First-principles data

crystal; case; functional; remark; result
RP-phase Ba2ZrO4; P42/ncm film, (001) orientation, biaxial strain of 0%, a ≤ b along the ideal Ruddlesden-Popper axes; PBEsol; "not checked against measurements; functionals give different space groups"; "cell parameter a 4.175 angstrom; lattice parameter b 4.175 angstrom; c lattice parameter 13.321 angstrom; cell volume divided by the number of formula units 116.10 Å3; average bond angle at the anions bridging octahedra 177.5 °"
S substituting for one Ru atom at a depth of 2.1 Å in Ru(0001); -; r²SCAN+rVV10 on rescaled rev-vdW-DF2 geometries; the same calculation in rev-vdW-DF2 missed its lab check on pure metals; "E_sub (S from H2S(g) − H2(g), Ru to Ru(s)) 2.00 eV; seg. energy (ref. like site at depth 4.2 Å, negative favors this site) -0.03 eV"
gas-phase reaction SiH3Br → SiH2Br + H; -; a collision-limit estimate on PBE0-D3(BJ) with Lindemann falloff; not checked against measurements; log10 of the upper-bound first-order rate constant (s⁻¹) at 300 °C under 100 Pa of N2 -18.7
wurtzite BeO alloyed with Zn at 50% of the cation sites; cell and ions relaxed to zero stress, single Be24Zn24O48 SQS cell; r²SCAN+rVV10; -; "ECN(Be) 3.9; average bond length of Be 1.669 angstrom; ECN(Zn) 4.0; average bond length of Zn 1.949 angstrom; ECN(O) 3.3; average bond length of O 1.748 angstrom"